Simulation summary

Zr5Te4 (space group I4/m, #87) by WC -> density of states within about 0.2 eV of the Fermi level 0.631 states/eV per atom